| Formula | Space group | Case | Method | Remark | Highest zone-center phonon [cm-1] |
|---|---|---|---|---|---|
| Al1 Co1 Mn2 | F-43m, #216 | - | r2SCAN | without LO-TO splitting | 338 |
| Ba1 Hf1 K2 S1 Se3 | P1, #1 | - | MACE-MPA-0 (machine-learned potential) | without LO-TO splitting | 342 |
| H1 Na3 S1 | Pm-3m, #221 | - | HSE06 | without LO-TO splitting | 942 |
| Al3 Ru2 | I4/mmm, #139 | -1.5% (110) biaxial strain | r2SCAN | without LO-TO splitting | 435 |
| Cl3 H1 Rb4 | Cmmm, #65 | pressure: 6 GPa | r2SCAN | without LO-TO splitting | 690 |
| Au3 Bi2 K1 Rb2 | R-3m, #166 | - | MACE-MPA-0 (machine-learned potential) | without LO-TO splitting | 153 |
| In5 N1 P4 | R3m, #160 | - | PBEsol | without LO-TO splitting | 492 |
| Ag1 In1 Zn1 Zr1 | P4mm, #99 | - | HSE06 | without LO-TO splitting | 183 |
| HfZrPt2Ga4 | Amm2 | at 16 GPa | HSE06 | without LO-TO splitting | 294 |
| O1 Ta6 | C2/m, #12 | pressure: 15 GPa | r2SCAN | without LO-TO splitting | 703 |
| Cu1 Sr2 Zn1 | R3m, #160 | +2.4% uniaxial deformation along [11-20] | r2SCAN | without LO-TO splitting | 168 |
| Ru | Pm-3n | - | HSE12 | without LO-TO splitting | 303 |
| Bi1 Ga2 La1 O6 | R3, #146 | - | r2SCAN+D3(BJ)-ATM | without LO-TO splitting | 715 |
| Ga1 N1 Sr1 | P4/nmm, #129 | -1% uniaxial deformation along [100] | PBEsol | without LO-TO splitting | 679 |
| Br3 Cs1 Rb2 | P-3m1, #164 | - | r2SCAN | without LO-TO splitting | 107 |
| Ni1 Ti1 Zr1 | P4/nmm, #129 | - | r2SCAN | without LO-TO splitting | 297 |